{"compound": "CuPt-ordered InGaP2", "method": "PBE", "volume [Å³ per atom]": 24}